DFT results

With r2SCAN meta-GGA, we obtain for monoclinic HfMgDy2O6 (space group P21/c) a shear modulus of 84 GPa and a Young's modulus of 216 GPa. Calculations on trigonal Ga2Pt2Mg3Sr (space group P3m1) with r2SCAN meta-GGA yield a shear modulus of 32.7 GPa and a Young's modulus of 82.3 GPa. With r2SCAN meta-GGA, we obtain for tetragonal La2NTe (space group P4/nmm) a shear modulus of 27 GPa and a Young's modulus of 72 GPa. Calculations on monoclinic TaScYb2O6 (space group P21/c) with r2SCAN meta-GGA yield a shear modulus of 89 GPa and a Young's modulus of 228 GPa. With r2SCAN+U, we obtain for Li16Ni4CrO4(PO4)7 (space group P1) a shear modulus of 30 GPa and a Young's modulus of 75 GPa. With r2SCAN meta-GGA, we obtain for orthorhombic Au4K3Te4 (space group Pbam) a shear modulus of 13 GPa and a Young's modulus of 32 GPa. Calculations on cubic Au3Cu4PbO12 (space group Im-3) with r2SCAN meta-GGA yield a shear modulus of 81 GPa and a Young's modulus of 212 GPa. With r2SCAN meta-GGA, we obtain for Tl2ZrTeO6 (space group R3) a shear modulus of 18 GPa and a Young's modulus of 45 GPa.